Computed values

orthorhombic Hf₃CN₂ (Cmmm, #65); DFT-r2SCAN; density of states within about 0.4 eV of the Fermi energy 0.231 states/eV per atom; total-energy difference E − E(ordered I4/mmm) 0.394 meV/atom
Mo3CrN4 (C2/m), at 5 GPa; DFT (LDA); density of states within about 0.4 eV of the Fermi energy 0.547 states/eV per atom; maximum site-projected spin moment 0.688 μB
orthorhombic Nb₃CN₂ (Pmmn, #59), -2% (001) biaxial strain; DFT (LDA); density of states within about 0.4 eV of the Fermi energy 0.453 states/eV per atom
monoclinic MoSeTe (P2₁/m, #11), +1.6% (001) biaxial strain; PBE+D3(BJ); density of states within about 0.4 eV of the Fermi energy 0.377 states/eV per atom; E_strain 5.162 meV/atom; direction-averaged in-plane stress σ_ip (positive for tension) 2.205 GPa
Ba3TaPb2O9 (P4/mmm); DFT-r2SCAN; density of states within about 0.4 eV of the Fermi energy 0.066 states/eV per atom
NbWTe4 (Pmn21), +2.4% biaxial strain in the (100) plane; PBE+D3(BJ); density of states within about 0.4 eV of the Fermi energy 0.402 states/eV per atom; direction-averaged in-plane stress σ_ip (positive for tension) 2.463 GPa
tetragonal CoCdO₂ (P4̄m2, #115), under uniaxial strain of +1% in the [110] direction, other dimensions fixed; DFT-PBE (remark: doubtful); density of states within about 0.4 eV of the Fermi energy 0.336 states/eV per atom
Ge3BiGaTe6 (R3m); vdW-DF-cx (remark: doubtful: the average over energy may be far from the value at the Fermi level itself, and can even change the other way); density of states within about 0.4 eV of the Fermi energy 0.356 states/eV per atom
tetragonal chromium nitride (CrN) (I4/mmm, #139), uniaxial [110] strain of -0.8%; revPBE; density of states within about 0.4 eV of the Fermi energy 0.469 states/eV per atom; maximum site-projected spin moment 2.420 μB [lab value: unstrained CrN (orthorhombic, Pnma): ordered moment 2.4 μB (for Cr)]
trigonal PdFe₅ (P3̄m1, #164); DFT-r2SCAN (remark: not the ground state); density of states within about 0.4 eV of the Fermi energy 0.918 states/eV per atom; spin polarisation in the vicinity of the Fermi level -69.10 %; maximum site-projected spin moment 2.974 μB
orthorhombic ordered Hf₀.₂₅Ti₀.₇₅Si₂ (Amm2, #38); DFT-PBEsol; density of states within about 0.4 eV of the Fermi energy 0.284 states/eV per atom
trigonal NbW₃S₇Se (P3m1, #156); PBE+D3(BJ); density of states within about 0.4 eV of the Fermi energy 0.191 states/eV per atom
trigonal Nb₄Zr₂C₃N₃ (P3m1, #156), -2.4% (101̄0) biaxial strain; DFT-PBEsol; density of states within about 0.4 eV of the Fermi energy 0.276 states/eV per atom
orthorhombic Mo₅B₆ (Cmmm, #65); DFT-r2SCAN; density of states within about 0.4 eV of the Fermi energy 0.378 states/eV per atom
ZrTaNbN3 (C2/c), +1% uniaxial strain along [001], other dimensions held; DFT-PBE; density of states within about 0.4 eV of the Fermi energy 0.351 states/eV per atom; E_strain 1.611 meV/atom; axial stress under uniaxial loading (tensile positive) 4.665 GPa
tetragonal vanadium monoxide (VO) (I4/mmm, #139), external pressure of 4 GPa; DFT-PBE; density of states within about 0.4 eV of the Fermi energy 0.569 states/eV per atom; maximum site-projected spin moment 1.704 μB
monoclinic Ti₃ZrHf₂H₆ (Pm, #6), uniaxial [001] strain of +2.4%; DFT-PBE; density of states within about 0.4 eV of the Fermi energy 0.603 states/eV per atom; E_strain 3.149 meV/atom; axial stress under uniaxial loading (tensile positive) 3.639 GPa
hexagonal ordered LaNi₄Al₀.₅Ga₀.₅ (P6̄m2, #187); DFT-PBEsol; density of states within about 0.4 eV of the Fermi energy 0.679 states/eV per atom
NaMn4O8 (R-3m); DFT-PBEsol (remark: doubtful); density of states within about 0.4 eV of the Fermi energy 0.317 states/eV per atom; spin polarisation in the vicinity of the Fermi level -99.61 %
trigonal Mn₃Sr₂BaO₉ (P3̄m1, #164); DFT-PBEsol (remark: not the ground state; doubtful); density of states within about 0.4 eV of the Fermi energy 0.305 states/eV per atom; spin polarisation in the vicinity of the Fermi level 81.03 %
Co4NiSi10 (Immm), +1.6% biaxial strain in the (001) plane; DFT (LDA); density of states within about 0.4 eV of the Fermi energy 0.307 states/eV per atom
orthorhombic Au₈CuAg₃ (C222, #21); r2SCAN+D3(BJ) (remark: doubtful); density of states within about 0.4 eV of the Fermi energy 0.257 states/eV per atom
orthorhombic MoNbV₂O₈ (Cmmm, #65); DFT-PBEsol; density of states within about 0.4 eV of the Fermi energy 0.504 states/eV per atom; spin polarisation in the vicinity of the Fermi level 40.74 %; maximum site-projected spin moment 1.281 μB
trigonal Co₅Ir₅Ru₂ (P3m1, #156), -2.25% (0001) biaxial strain; DFT-PBEsol (remark: doubtful); density of states within about 0.4 eV of the Fermi energy 1.163 states/eV per atom; maximum site-projected spin moment 1.594 μB; E_strain 28.24 meV/atom
W2Ta2GeSi7 (Pm); DFT-PBEsol; density of states within about 0.4 eV of the Fermi energy 0.245 states/eV per atom
orthorhombic MoNb₃S₈ (Pmm2, #25); GFN1-xTB (tight binding) (remark: doubtful: it relaxed to a cell whose proportions differ from the given one's by over 8%); density of states within about 0.4 eV of the Fermi energy 0.712 states/eV per atom
V2TaMoO8 (Cmmm), -1.5% uniaxial strain along [100]; DFT-PBE; density of states within about 0.4 eV of the Fermi energy 0.480 states/eV per atom; spin polarisation in the vicinity of the Fermi level 81.19 %; maximum site-projected spin moment 1.557 μB; E_strain 3.696 meV/atom; axial stress under uniaxial loading (tensile positive) -6.435 GPa
Ti3AlC2 (P63/mmc), +3% uniaxial strain along [0001], other dimensions held; DFT-PBE; density of states within about 0.4 eV of the Fermi energy 0.352 states/eV per atom; E_strain 8.993 meV/atom; axial stress under uniaxial loading (tensile positive) 8.098 GPa
monoclinic InTlMg₁₀ (C2, #5); DFT-r2SCAN; density of states within about 0.4 eV of the Fermi energy 0.358 states/eV per atom
GeSe2 (Pa-3); rVV10; density of states within about 0.4 eV of the Fermi energy 0.160 states/eV per atom; E − E(I4̄2d) 82.96 meV/atom
hexagonal iron diboride (FeB₂) (P6/mmm, #191); DFT-PBEsol; density of states within about 0.4 eV of the Fermi energy 0.655 states/eV per atom; spin polarisation in the vicinity of the Fermi level -37.98 %; maximum site-projected spin moment 0.598 μB
orthorhombic ReNbS₂Te₂ (Pmn2₁, #31), +2.4% (001) biaxial strain; r2SCAN+rVV10; density of states within about 0.4 eV of the Fermi energy 0.391 states/eV per atom